Calculated properties

DFT (PBEsol) predicts that RbBiCl6 in No. 166 (remark: doubtful) has a directional harmonic mean hole mass ⟨1/mh*⟩⁻¹ of 1.675 m₀.
DFT (PBEsol) gives TaNb2VO10 in No. 8 (under an applied pressure of 8 GPa) a directional harmonic mean hole mass ⟨1/mh*⟩⁻¹ of 1.779 m₀.
EV93 gives CsSe3 in P-1 (on the lattice of CsS3) a directional harmonic mean hole mass ⟨1/mh*⟩⁻¹ of 1.197 m₀.
mBJ predicts that SnGeSi4N8 in No. 6 (ε = +1% along [100], all other strain components zero) (remark: doubtful) has a directional harmonic mean hole mass ⟨1/mh*⟩⁻¹ of 1.737 m₀.
DFT (PBEsol) predicts that Li3SbO4 in No. 139 has a directional harmonic mean hole mass ⟨1/mh*⟩⁻¹ of 1.222 m₀, a Hill-averaged shear modulus GH of 84.09 GPa, a Young's modulus E in the Hill approximation of 193.6 GPa, an elastic stiffness constant C11 of 281.5 GPa and an elastic stiffness constant C12 of 71.72 GPa.
r2SCAN meta-GGA predicts that Cu2SiSe3 in No. 9 (under biaxial strain of -2.4% in the (010) plane, other dimensions fixed) has a directional harmonic mean hole mass ⟨1/mh*⟩⁻¹ of 0.315 m₀, a strain energy per atom of 13.53 meV atom⁻¹ and an average in-plane stress (tensile positive) of -4.453 GPa.
r²SCAN+rVV10 gives Ge2BiNbO6 in No. 146 (with the lattice vectors of Sn2BiNbO6) a directional harmonic mean hole mass ⟨1/mh*⟩⁻¹ of 0.781 m₀.
DFT (PBEsol) gives Cd3BeS2Te2 in No. 25 a directional harmonic mean hole mass ⟨1/mh*⟩⁻¹ of 0.198 m₀, a Hill-averaged shear modulus GH of 18.54 GPa, a Young's modulus E in the Hill approximation of 50.01 GPa, a Poisson's ratio νH in the Hill approximation of 0.349 and a polycrystalline longitudinal sound velocity of 3.884 km/s.
DFT (PBEsol) gives BaCa3S4 in No. 65 a directional harmonic mean hole mass ⟨1/mh*⟩⁻¹ of 0.506 m₀.
r2SCAN meta-GGA gives Na2HfF6 in P-31m (remark: doubtful) a directional harmonic mean hole mass ⟨1/mh*⟩⁻¹ of 8.990 m₀.
r2SCAN meta-GGA gives CsKAs3 in Fmmm a directional harmonic mean hole mass ⟨1/mh*⟩⁻¹ of 0.511 m₀.
DFT (PBEsol) gives Zr6MoWN12 in Cm (+1.5% uniaxial strain along [010]) (remark: doubtful) a directional harmonic mean hole mass ⟨1/mh*⟩⁻¹ of 1.517 m₀.
DFT-LDA gives Ga2B2P3Sb in No. 160 a directional harmonic mean hole mass ⟨1/mh*⟩⁻¹ of 0.234 m₀.
r2SCAN meta-GGA gives SnCl3Br in No. 31 (under an applied pressure of 0.5 GPa) a directional harmonic mean hole mass ⟨1/mh*⟩⁻¹ of 2.144 m₀.
DFT (PBEsol) gives In2Al4As3P3 in P3m1 (+1.5% biaxial strain in the (0001) plane) a directional harmonic mean hole mass ⟨1/mh*⟩⁻¹ of 0.237 m₀, a strain energy per atom of 4.844 meV atom⁻¹ and an average in-plane stress (tensile positive) of 2.200 GPa.
rMS-RPBEl predicts that ZnO in No. 156 has a directional harmonic mean hole mass ⟨1/mh*⟩⁻¹ of 0.406 m₀ and a median optical transition energy of 6.304 eV. Experimentally, ZnO (wurtzite, P63mc) has a hole mass of 0.59 m_e (single value).
r2SCAN meta-GGA predicts that Sr4HgPb2 in No. 166 has a directional harmonic mean hole mass ⟨1/mh*⟩⁻¹ of 0.181 m₀, a Hill-averaged shear modulus GH of 19.94 GPa, a Young's modulus E in the Hill approximation of 48.38 GPa, an elastic stiffness constant C11 of 54.66 GPa and an elastic stiffness constant C12 of 14.80 GPa.
r2SCAN meta-GGA gives PbSbSe2I in No. 12 (under an applied pressure of 6 GPa) a directional harmonic mean hole mass ⟨1/mh*⟩⁻¹ of 0.430 m₀.
r²SCAN+D3(BJ) gives Cs2AuAs in Cmcm a directional harmonic mean hole mass ⟨1/mh*⟩⁻¹ of 0.955 m₀.
rVV10 gives C4H6 in No. 12 (biaxially strained by -1.5% in the (001) plane) a directional harmonic mean hole mass ⟨1/mh*⟩⁻¹ of 1.235 m₀, a strain energy per atom of 0.246 meV atom⁻¹ and an average in-plane stress (tensile positive) of -0.298 GPa.
DFT (PBEsol) predicts that MgCN2 in No. 166 (biaxially strained by -1% in the (11-20) plane) has a directional harmonic mean hole mass ⟨1/mh*⟩⁻¹ of 1.178 m₀, a strain energy per atom of 2.129 meV atom⁻¹ and an average in-plane stress (tensile positive) of -2.983 GPa.
r²SCAN+D3(BJ) gives AlPTe2Se2 in P1 (remark: doubtful) a directional harmonic mean hole mass ⟨1/mh*⟩⁻¹ of 0.635 m₀.
MS2 gives Tl2SnCl6 in No. 225 (remark: doubtful) a directional harmonic mean hole mass ⟨1/mh*⟩⁻¹ of 1.319 m₀.
DFT (PBEsol) gives Rb4KNaLi2Te4 in No. 121 (remark: doubtful) a directional harmonic mean hole mass ⟨1/mh*⟩⁻¹ of 1.103 m₀.
HSE06 hybrid DFT gives Sr2FeAsO6 in No. 87 (moments aligned ferromagnetically) (remark: doubtful) a directional harmonic mean hole mass ⟨1/mh*⟩⁻¹ of 1.091 m₀.
PBEsol+D3(BJ) predicts that CsKTeSe in No. 156 has a directional harmonic mean hole mass ⟨1/mh*⟩⁻¹ of 1.851 m₀.
non-SCC DFTB+LJ (tight binding) gives C18H12F4 in P-1 (-2% uniaxial strain along [010]) (remark: doubtful) a directional harmonic mean hole mass ⟨1/mh*⟩⁻¹ of 3.962 m₀.
SCAN+rVV10 gives C10H6Cl2N2S2 in P-1 (at 4 GPa) a directional harmonic mean hole mass ⟨1/mh*⟩⁻¹ of 3.196 m₀.
r2SCAN meta-GGA gives Ga8P7Sb in No. 121 (biaxially strained by +1.6% in the (001) plane) a directional harmonic mean hole mass ⟨1/mh*⟩⁻¹ of 0.210 m₀, a strain energy per atom of 4.553 meV atom⁻¹ and an average in-plane stress (tensile positive) of 2.157 GPa.
DFT-LDA gives RaSrSTe in No. 160 a directional harmonic mean hole mass ⟨1/mh*⟩⁻¹ of 0.446 m₀.
DFT (PBEsol) gives Li9BiSb2 in No. 71 (biaxially strained by -0.75% in the (001) plane) a directional harmonic mean hole mass ⟨1/mh*⟩⁻¹ of 0.252 m₀, a strain energy per atom of 0.560 meV atom⁻¹ and an average in-plane stress (tensile positive) of -0.696 GPa.
r2SCAN meta-GGA gives MgCd2ZnTe4 in No. 160 (biaxially strained by -0.75% in the (0001) plane) a directional harmonic mean hole mass ⟨1/mh*⟩⁻¹ of 0.306 m₀, a strain energy per atom of 1.005 meV atom⁻¹ and an average in-plane stress (tensile positive) of -0.571 GPa.